Computed values

r²SCAN predicts that Ba2RhZn4 (space group I4/mmm, #139) has an occupation n_5p per Ba atom of 6.0, a DOS-weighted average of E − EF over occupied Ba 5p states of -14.35 eV, an occupation n_4d per Rh atom of 9.0, a DOS-weighted average of E − EF over occupied Rh 4d states of -2.55 eV, an occupation n_3d per Zn atom of 10 and a DOS-weighted average of E − EF over occupied Zn 3d states of -7.22 eV.